DFT results

NbSiY(100) surface (I4/mmm), 5.9-Å-thick slab by DFT-PBEsol → N(E) within ~0.2 eV of EF 1.101 states/eV per atom